Formula; Symmetry; System; Functional; Remark; Result
Ir₃Mg₂Sb; P3̄m1; -; LDA; -; calculated bandgap 0.0 eV
SrGeSn₂O₆; Imm2; -; PBEsol; -; "orientationally averaged effective hole mass (harmonic average) 1.757 m_e; shear modulus (VRH average) 64.41 GPa; polycrystalline Young's modulus (Hill) 164.8 GPa; νH 0.279; longitudinal acoustic velocity (polycrystalline average) 5.774 km s⁻¹"
GaAl3Sb3As; Pmm2; -1.5% biaxial strain in the (100) plane; PBEsol; -; "strain energy 4.581 meV/atom; mean in-plane stress (negative in compression) -1.801 GPa"
PdTi₆As₂; P6̄2m; -; PET-OMat-S (machine-learned potential); -; "shear modulus (VRH average) 56.86 GPa; polycrystalline Young's modulus (Hill) 149.3 GPa; single-crystal elastic constant C11 211.4 GPa; single-crystal elastic constant C12 101.4 GPa; single-crystal elastic constant C13 102.0 GPa; single-crystal elastic constant C33 170.9 GPa"
CoW₂Ta₃; P4/mmm; -; HSE06; -; softest optical mode frequency at q = 0 (negative if unstable) 65.56 cm-1
ordered AlP₀.₄As₀.₄Sb₀.₂; R3m; at a pressure of 1.5 GPa; PBE0; -; V/N 23 Å³ per atom
TeSePtS6; Cm; -; HSE06+D3(BJ); -; calculated bandgap 0.8 eV
CsRbNa2TiTe4; P2; -; LDA; -; V/N 37 Å³ per atom
Zn₃BeS₃Se; R3m; -; PBEsol; -; bulk modulus 78 GPa
scheelite LuNbO4; I41/a; -0.5% biaxial strain in the (001) plane; r2SCAN; -; "lattice parameter a 5.109 Å; lattice constant c 10.85 Å; ρ 7.783 g/cc; avg. NN distance rNN 1.941 Å; minimum first-shell coordination distance d_min of Lu 2.274 Å; distance from lutetium to the furthest atom in its first coordination sphere 2.340 Å"
ordered In₀.₆Ga₀.₂Al₀.₂Sb; R3m; -; OFR2; doubtful: it includes the strain energy of another functional's geometry; heat of formation -0.2 eV per atom
InScO₃; Pmn2₁; -; r2SCAN; -; effective mass of electrons 0.35 m_e
ordered Ga₀.₄Al₀.₆As₀.₈Sb₀.₂; R3m; -; HISS; -; calculated bandgap 1.3 eV
CuBaBSe₃; C2/m; -; MACE-MPA-0 (machine-learned potential); without LO-TO splitting; highest-frequency Γ mode without LO–TO splitting 683 cm-1
RhRu₃; Pmm2; -; MACE-MPA-0 (machine-learned potential); -; heat of formation 0.0 eV per atom
Ti2MoZr6N3; C2/m; -3% uniaxial strain along [010]; PBEsol; without LO-TO splitting; highest-frequency Γ mode without LO–TO splitting 682 cm-1